Calculated properties

Task: estimate the HSE06 hybrid DFT result for rhombohedral ZnGaBO<sub>4</sub> (R3).
Answer: calculated minimum vertical gap between the valence and conduction bands 5.06 eV

Q: What does r2SCAN meta-GGA give for Cr3CN2 (P4/mmm)?
A: The volumetric mass density is 5.56 g/cm3, the decomposition energy (negative if stable) is 715 meV atom⁻¹, the cohesive energy per atom is 4.47 eV/atom and the density of states at the Fermi energy is 0.48 per eV per atom.

Q: What does r2SCAN meta-GGA give for orthorhombic Pr<sub>2</sub>GaAl<sub>2</sub>Ge (Pmm2)?
A: The clean-limit coherence length (r2SCAN) is 2729 nm, the intrinsic London penetration depth calculated with r²SCAN is 65 nm, the twice the first moment of the Eliashberg function α²F(ω) in r2SCAN is 125 meV² and the logarithmic average phonon frequency ω<sub>log</sub> is 14.1 meV.

Task: estimate the r2SCAN meta-GGA result for orthorhombic La<sub>13</sub>Bi<sub>11</sub>O<sub>24</sub>Se<sub>12</sub>(011) (Amm2).
Answer: surface energy 0.76 J m-2

Q: What does r2SCAN meta-GGA give for orthorhombic TaMoCN (Pmm2)?
A: The volumetric mass density is 11.88 g/cm3, the decomposition energy (negative if stable) is 23 meV atom⁻¹, the cohesive energy per atom is 7.23 eV/atom and the density of states at the Fermi energy is 0.08 per eV per atom.

Q: What does HSE06 hybrid DFT give for cubic LiTaIrGa (F-43m)?
A: The calculated E<sub>gap</sub> is 1.45 eV.

Task: estimate the DFT (PBEsol) result for orthorhombic Pd<sub>3</sub>S (Cmcm).
Answer: total magnetic moment per atom 0.00 μB/atom

Task: estimate the HSE06 hybrid DFT result for cubic GaVO<sub>4</sub> (Pa-3).
Answer: calculated minimum vertical gap between the valence and conduction bands 5.35 eV

Q: What does r2SCAN with the gap of HSE06, with independent particles give for rhombohedral Lu<sub>4</sub>TiSn<sub>3</sub>O<sub>14</sub> (R-3m)?
A: The max. principal optical refractive index extrapolated to zero photon energy is 2.01 and the WDD single-effective-oscillator energy E<sub>o</sub> is 9.8 eV.

In experiments on Dy6WO12 (phase not stated), the formation enthalpy is -6543 kJ/mol (298 K).
Q: What does r2SCAN meta-GGA give for Dy6WO12 (P21/c)?
A: The ΔH<sub>f</sub> is -3.62 eV/atom.

Q: What does r2SCANh, of the electrons alone, at long wavelengths give for ilmenite-type TiSnO<sub>3</sub>?
A: The linear birefringence is 0.189 and the index of refraction is 2.207.

Q: What does perturbation theory (r2SCAN) give for triclinic Y<sub>2</sub>Sc<sub>2</sub>Te<sub>2</sub>Se<sub>3</sub>S<sub>2</sub> (P-1) (temperature: 600, bands: hse06, carriers: holes, doping: 19)?
A: The AMSET input high-frequency relative permittivity is 31.3.

Q: What does r2SCAN+rVV10 give for orthorhombic LiIn<sub>3</sub>AlP<sub>3</sub>TeS (Imm2)?
A: The V/N is 24.8 Å3/atom.

Q: What does r2SCAN meta-GGA give for monoclinic RbV<sub>3</sub>Mo<sub>2</sub>O<sub>14</sub> (Cm)?
A: The total magnetic moment per atom is 0.00 μB/atom.

Q: What does DFT (PBEsol) give for orthorhombic HgPt<sub>2</sub>O<sub>6</sub> (Pnnm)?
A: The total magnetic moment per atom is 0.00 μB/atom.

Q: What does HSE06 hybrid DFT give for cubic Mg<sub>3</sub>CdS<sub>4</sub> (Pm-3m)?
A: The ΔH<sub>f</sub> is -1.33 eV/atom.